Simulation summary

We ran phonons alone in PBEsol, at 300 K on MgHf2RuRh2 in P4/mmm and found that its electron MFP at 300 K is 26.3 nm.
When Li3NiNCl in Pmm2 is calculated with phonons alone in PBEsol, at 300 K, the electron MFP at 300 K is 35.3 nm.
We ran phonons alone in PBEsol, at 300 K on Ca1 Cd2 Pd1 in No. 63 and found that its electron MFP at 300 K is 10.7 nm.
We ran phonons alone in PBEsol, at 300 K on ZrBe2 in P63/mmc and found that its electron MFP at 300 K is 7.9 nm.
We ran phonons alone in PBEsol, at 300 K on Ba2 Pt1 in No. 164 and found that its electron MFP at 300 K is 16.9 nm.
We ran phonons alone in PBEsol, at 300 K on NaCl-type thorium nitride and found that its electron MFP at 300 K is 7.8 nm.
We ran phonons alone in PBEsol, at 300 K on Al1 Li2 Mg1 in No. 216 and found that its electron MFP at 300 K is 16.1 nm.
When BaAcSb in I4/mmm is calculated with phonons alone in PBEsol, at 300 K, the electron MFP at 300 K is 3.4 nm.
We ran phonons alone in PBEsol, at 300 K on Be2 Co1 Pt1 in No. 225 and found that its electron MFP at 300 K is 30.9 nm.
We ran phonons alone in PBEsol, at 300 K on La1 N4 Os2 Sr1 in No. 123 and found that its electron MFP at 300 K is 13.8 nm.
When Ba3 Ge2 In2 in No. 71 is calculated with phonons alone in PBEsol, at 300 K, the electron MFP at 300 K is 3.3 nm.
We ran phonons alone in PBEsol, at 300 K on Cl1 Cu2 La2 in No. 187 and found that its electron MFP at 300 K is 1.7 nm.
When N6 Sc3 Ta2 in No. 12 is calculated with phonons alone in PBEsol, at 300 K, the electron MFP at 300 K is 5.0 nm.
We ran phonons alone in PBEsol, at 300 K on Al1 C1 Hf1 Ta1 in No. 187 and found that its electron MFP at 300 K is 8.8 nm.
When Po1 Th1 in No. 221 is calculated with phonons alone in PBEsol, at 300 K, the electron MFP at 300 K is 27.1 nm.
When Se1 Sn1 Th1 in No. 129 is calculated with phonons alone in PBEsol, at 300 K, the electron MFP at 300 K is 17.3 nm.